Simulation summary

According to hybrid DFT (HSE06), the (010) monoclinic NbVO5 surface [P2_1/m, monoclinic] (t_film = 3.7 Å) has an ionization energy of 8.10 eV.
At the HSE12s level, the (001) monoclinic Y2Ta2C3 surface [C2/m, monoclinic] (t_film = 16.3 Å) shows a work function of 3.90 eV.
According to vdW-DF2, the (100) orthorhombic PbCdSnTe3 surface [Imm2, orthorhombic] (t_film = 4.4 Å) (remark: doubtful) has a theoretical smallest direct gap of 1.290 eV.
According to r2SCAN+rVV10, the (100) tetragonal Y4Al2O surface [I4/mmm, tetragonal] (t_film = 11.4 Å) has a work function of 3.14 eV.
At the DFT (LDA) level, the (010) orthorhombic Ti3C2N surface [Immm, orthorhombic] (t_film = 6.4 Å) (remark: doubtful: it includes the strain energy of another functional's geometry) shows a surface energy of 1.96 J/m2.
According to r2SCAN0, a Zr dopant on a Ca site in orthorhombic Sr5Ca [Pmmn, orthorhombic] (1 out of 4) has a largest spin moment on one atom of 1.481 μB.
At the DFT (r2SCAN) level, a neutral Ca-site vacancy (site 2 of 3) in tetragonal SrCa6Mg2 [P4/mmm, tetragonal] (36 atoms per supercell, pure elements as reference) shows a formation energy of 1.11 eV.
At the r2SCAN+SOC level, the (010) orthorhombic LaY4P5 surface [Immm, orthorhombic] (t_film = 11.4 Å) shows a density of states within about 0.2 eV of the Fermi level of 0.024 states/eV per atom.